Simulation summary

scalar-relativistic r2SCAN gives an isolated pair of neutral Ba and Lu atoms (lowest electronic state found, spin-unrestricted) (remark: spin-contaminated, so the true ground state's may differ) a net number of unpaired spins (0.5 Å apart) of 1 and a net number of unpaired spins (0.6 Å apart) of 1. r2SCAN-D4//ωB97X-D3(BJ) predicts that the gas-phase oxidative addition MoCl4 + H2O → MoH(OH)Cl4 (remark: the same calculation in ωB97M-V missed its lab check on transition metals' reaction enthalpies) has a reaction enthalpy at 298 K of 71.1 kJ/mol.